crystal, system, method, remark, result
aqueous oxidation of the Si-Si bond of SiH-Si under the dimer of a nine-atom cage cut from Si(100) and capped with H (a cluster model of silicon) by peracetic acid, "3 further explicit waters, etchant at 1 mol/L, multistep oxidation", PBE0-D3(BJ)/SMD//B3LYP-D4, this method missed its lab check, maximum Gibbs energy rise from the reactants or any minimum to a later transition state at 25 °C 95.4 kJ/mol; common logarithm of the transition-state theory (TST) rate per bond per second in 1 molar etchant at 25 °C -3.9
acid hydrolysis of the Si–Ge bond in the SiGe cluster model SiH(GeH3)2-GeH3 by aqueous H3O⁺, "3 further explicit waters, etchant at 1 mol/L, direct path with no adduct", ωB97M-V/C-PCM//B3LYP-D4, "this method missed its lab check; probably too high, as the hydronium must stay beside the bond; ωB97M-V's barriers for Ge and SiGe are far above those from measured etch rates", maximum Gibbs energy rise from the reactants or any minimum to a later transition state at 25 °C 193.2 kJ/mol; common logarithm of the transition-state theory (TST) rate per bond per second in 1 molar etchant at 25 °C -21.0
hydrolysis of the Si–N bond in the silicon nitride cluster model Si(NH2)3-NH2 by water in aqueous solution, "4 further explicit waters, in pure water, associative path", DLPNO-CCSD(T)/CBS//B3LYP-D4 plus ωB97M-V/SMD solvation, this method missed its lab check; ωB97M-V's Si-N barriers are far below those from measured etch rates, maximum Gibbs energy rise from the reactants or any minimum to a later transition state at 25 °C 84.6 kJ/mol; log10 of the Eyring rate constant per bond (s⁻¹) in pure water at 25 °C -2.0
HF2⁻ attack on a Si(NH2)3-NHBH2 cluster representing SiBN with Si–N bond rupture in aqueous medium, "3 further explicit waters, etchant at 1 mol/L, associative path", LC-ωPBE-D3(BJ)/SMD//B3LYP-D4, "this method missed its lab check; probably overstates the barrier, as another protonated group would leave first; ωB97M-V's Si-N barriers are far below those from measured etch rates", Gibbs free energy of activation ΔG‡ at 25 °C for the greatest climb from the reactants or any previously reached minimum (whether or not on the path) 76.9 kJ/mol; common logarithm of the transition-state theory (TST) rate per bond per second in 1 molar etchant at 25 °C -0.7
"aqueous oxidation of the Ge-Si bond of GeH2-Si on an edge of a ten-atom cage cut from silicon and capped with H, as on a (100) face, with Si elsewhere (a cluster model of SiGe) by peracetic acid", "3 further explicit waters, etchant at 1 mol/L, multistep oxidation", ωB97M-V/SMD//B3LYP-D4, this method missed its lab check; ωB97M-V's barriers for Ge and SiGe are far above those from measured etch rates, maximum Gibbs energy rise from the reactants or any minimum to a later transition state at 25 °C 111.3 kJ/mol; common logarithm of the transition-state theory (TST) rate per bond per second in 1 molar etchant at 25 °C -6.7; base-10 logarithm of the second-order rate constant per bond in L/(mol·s) from the Eyring equation at 25 °C and infinite dilution -6.7
HF2⁻-induced Si-Si cleavage in water of the SiH2-SiH2 linkage in the cyclic a-Si model cluster SiH2(SiH2)5, "3 further explicit waters, etchant at 1 mol/L, associative path", ωB97M-V/SMD//B3LYP-D4, this method missed its lab check, maximum Gibbs energy rise from the reactants or any minimum to a later transition state at 25 °C 101.8 kJ/mol; common logarithm of the transition-state theory (TST) rate per bond per second in 1 molar etchant at 25 °C -5.0; base-10 logarithm of the second-order rate constant per bond in L/(mol·s) from the Eyring equation at 25 °C and infinite dilution -5.0
the aqueous cleavage of the Si-O bond of SiF3-OSi(OH)3 (a cluster model of SiO2) by acetic acid, "3 further explicit waters, etchant at 1 mol/L, an alternative to the lowest path found, associative path", ωB97M-V/C-PCM//B3LYP-D4, this method missed its lab check, maximum Gibbs energy rise from the reactants or any minimum to a later transition state at 25 °C 66.4 kJ/mol
the aqueous oxidation of the Si-H bond of Si(SiH3)F2-H (a cluster model of silicon) by H2O2 with F⁻, "3 further explicit waters, etchant at 1 mol/L, its parts already together, multistep oxidation", r²SCAN-D4/SMD//B3LYP-D4, this method missed its lab check, Gibbs free energy of activation ΔG‡ at 25 °C for the greatest climb from the reactants or any previously reached minimum (whether or not on the path) 43.0 kJ/mol; log10 of the pseudo-first-order Eyring rate constant per bond in s⁻¹ at 25 °C and 1 mol/L preassociated etchant 5.3
aqueous oxidation of the Si-H bond of Si(GeH3)3-H (a SiGe cluster model) by H2O2 with HF, "3 further explicit waters, etchant at 1 mol/L, its parts already together, one-step oxidation", ωB97M-V/SMD//B3LYP-D4, this method missed its lab check, maximum Gibbs energy rise from the reactants or any minimum to a later transition state at 25 °C 145.1 kJ/mol; log10 of the pseudo-first-order Eyring rate constant per bond in s⁻¹ at 25 °C and 1 mol/L preassociated etchant -12.6
aqueous-phase hydrolysis of the Sc-O linkage by water in the ScF2(H2O)-OSc(OH)2(H2O) cluster representing Sc2O3, "3 further explicit waters, in pure water, hydrolysis", r²SCAN-D4/SMD//B3LYP-D4, "this method missed its lab check; the metal has fewer neighbors than in many solids, so may react far more easily than its film; the metal may hold too few waters; ωB97M-V's barriers on metals are below measured ones; forms with a further bridge, which can be much lower, were left out", maximum Gibbs energy rise from the reactants or any minimum to a later transition state at 25 °C 42.2 kJ/mol; log10 of the Eyring rate constant per bond (s⁻¹) in pure water at 25 °C 5.4
"aqueous cleavage of the Si-H bond of Si(OH)-H on an edge of a ten-atom cage cut from silicon and capped with H, as on a (100) face (a cluster model of silicon) by water (helped by NH3)", "3 further explicit waters, etchant at 1 mol/L, an alternative to the lowest path found, associative path", r²SCAN-D4/SMD//B3LYP-D4, this method missed its lab check, maximum Gibbs energy rise from the reactants or any minimum to a later transition state at 25 °C 57.5 kJ/mol
cleavage of the Si-H bond of SiH2(GeH3)-H (a cluster model of SiGe) by OH⁻ with N(CH3)4⁺ in aqueous solution, "3 further explicit waters, etchant at 1 mol/L, its parts already together, associative path", r²SCAN-D4/SMD//B3LYP-D4, this method missed its lab check, maximum Gibbs energy rise from the reactants or any minimum to a later transition state at 25 °C 66.8 kJ/mol; log10 of the pseudo-first-order Eyring rate constant per bond in s⁻¹ at 25 °C and 1 mol/L preassociated etchant 1.1
aqueous cleavage of the Sn-O bond of Sn(CH3)(OH)2-OSn(OH)2CH3 (a cluster model of a tin-oxo resist) by water (helped by NH3), "3 further explicit waters, etchant at 1 mol/L, hydrolysis", r²SCAN-D4/SMD//B3LYP-D4, "this method missed its lab check; the metal has fewer neighbors than in many solids, so may react far more easily than its film; the metal may hold too few waters; ωB97M-V's barriers on metals are below measured ones; forms with a further bridge, which can be much lower, were left out", maximum Gibbs energy rise from the reactants or any minimum to a later transition state at 25 °C 31.0 kJ/mol; common logarithm of the transition-state theory (TST) rate per bond per second in 1 molar etchant at 25 °C 7.4
aqueous cleavage of the Si-N bond of Si(SiH3)(NH2)2-NHSiH3 (a cluster model of silicon-rich nitride) by water (helped by H3PO4), "3 further explicit waters, etchant at 1 mol/L, associative path", PBE0-D3(BJ)/SMD//B3LYP-D4, "this method missed its lab check; probably overstates the barrier, as another protonated group would leave first; another of the molecules may react from a side branch more easily; ωB97M-V's Si-N barriers are far below those from measured etch rates", maximum Gibbs energy rise from the reactants or any minimum to a later transition state at 25 °C 35.6 kJ/mol; common logarithm of the transition-state theory (TST) rate per bond per second in 1 molar etchant at 25 °C 6.6
the aqueous cleavage of the Y-O bond of Y(OH)F(H2O)-OY(OH)2(H2O) (a cluster model of Y2O3) by HF, "3 further explicit waters, etchant at 1 mol/L, a path on which the metal first binds the new group", ωB97M-V/C-PCM//B3LYP-D4, "this method missed its lab check; the metal has fewer neighbors than in many solids, so may react far more easily than its film; the metal may hold too few waters; ωB97M-V's barriers on metals are below measured ones; forms with a further bridge, which can be much lower, were left out", maximum Gibbs energy rise from the reactants or any minimum to a later transition state at 25 °C 49.1 kJ/mol; common logarithm of the transition-state theory (TST) rate per bond per second in 1 molar etchant at 25 °C 4.2
"Si–C bond breaking by OH⁻ ions in aqueous solution for SiF3–CH2Cl, a cluster model of an unexposed or plasma-treated low-k dielectric film", "3 further explicit waters, etchant at 1 mol/L, associative path", LC-ωPBE-D3(BJ)/SMD//B3LYP-D4, this method missed its lab check, maximum Gibbs energy rise from the reactants or any minimum to a later transition state at 25 °C 129.2 kJ/mol; common logarithm of the transition-state theory (TST) rate per bond per second in 1 molar etchant at 25 °C -9.8
oxidative attack by aqueous H2O2 on the Ge–H bond of the Ge model cluster GeH(GeH3)(OH)-H, "3 further explicit waters, etchant at 1 mol/L, an alternative to the lowest path found, one-step oxidation", ωB97M-V/C-PCM//B3LYP-D4, "this method missed its lab check; probably too high, as this functional overestimates saddles with a long O-O bond; ωB97M-V's barriers for Ge and SiGe are far above those from measured etch rates", maximum Gibbs energy rise from the reactants or any minimum to a later transition state at 25 °C 164.4 kJ/mol
"oxidation of the Ge-Ge bond of cluster-model germanium, Ge(OH)3-GeH3, by H2O2 with added HCl in water", "3 further explicit waters, etchant at 1 mol/L, its parts already together, multistep oxidation", PBE0-D3(BJ)/SMD//B3LYP-D4, this method missed its lab check; a lower path may exist; ωB97M-V's barriers for Ge and SiGe are far above those from measured etch rates, maximum Gibbs energy rise from the reactants or any minimum to a later transition state at 25 °C 112.5 kJ/mol; log10 of the pseudo-first-order Eyring rate constant per bond in s⁻¹ at 25 °C and 1 mol/L preassociated etchant -6.9
the aqueous cleavage of the Si-O bond of SiF3-OSiH3 (a cluster model of SiO2) by F⁻, "2 further explicit waters, etchant at 1 mol/L, associative path", PBE0-D3(BJ)/SMD//B3LYP-D4, this method missed its lab check, maximum Gibbs energy rise from the reactants or any minimum to a later transition state at 25 °C 46.6 kJ/mol; common logarithm of the transition-state theory (TST) rate per bond per second in 1 molar etchant at 25 °C 4.6
the aqueous cleavage of the Si-N bond of Si(NH2)2(OH)-NHSiH3 (a cluster model of silicon nitride) by HF2⁻, "1 further explicit water, etchant at 1 mol/L, associative path", LC-ωPBE-D3(BJ)/SMD//B3LYP-D4, "this method missed its lab check; probably overstates the barrier, as another protonated group would leave first; with so few waters the barrier may be far off; ωB97M-V's Si-N barriers are far below those from measured etch rates", maximum Gibbs energy rise from the reactants or any minimum to a later transition state at 25 °C 66.0 kJ/mol; common logarithm of the transition-state theory (TST) rate per bond per second in 1 molar etchant at 25 °C 1.2
aqueous cleavage of the Si-O bond of Si(OH)3-OAs(OH)2 (a cluster model of arsenic-doped oxide) by HF with HCl, "3 further explicit waters, etchant at 1 mol/L, its parts already together, associative path", PBE0-D3(BJ)/SMD//B3LYP-D4, this method missed its lab check, maximum Gibbs energy rise from the reactants or any minimum to a later transition state at 25 °C 45.3 kJ/mol; log10 of the pseudo-first-order Eyring rate constant per bond in s⁻¹ at 25 °C and 1 mol/L preassociated etchant 4.8
the aqueous cleavage of the Si-Si bond of SiF3-SiH3 (a cluster model of silicon) by water (helped by NH3), "3 further explicit waters, etchant at 1 mol/L, an alternative to the lowest path found, associative path", r²SCAN-D4/SMD//B3LYP-D4, this method missed its lab check, maximum Gibbs energy rise from the reactants or any minimum to a later transition state at 25 °C 77.6 kJ/mol
"Si–H bond-breaking reaction of Si(SiH3)3–H, a cluster model for Si, with F⁻(aq)", "6 further explicit waters, etchant at 1 mol/L, an alternative to the lowest path found, direct path with no adduct", LC-ωPBE-D3(BJ)/SMD//B3LYP-D4, this method missed its lab check, maximum Gibbs energy rise from the reactants or any minimum to a later transition state at 25 °C 121.6 kJ/mol
Si–N bond-breaking reaction of Si(NHSiH3)F2-NHSiH3 (a cluster representing silicon nitride) with F⁻ and NH4⁺ in water, "3 further explicit waters, etchant at 1 mol/L, its parts already together, an alternative to the lowest path found, associative path", ωB97M-V/SMD//B3LYP-D4, this method missed its lab check; ωB97M-V's Si-N barriers are far below those from measured etch rates, maximum Gibbs energy rise from the reactants or any minimum to a later transition state at 25 °C 58.3 kJ/mol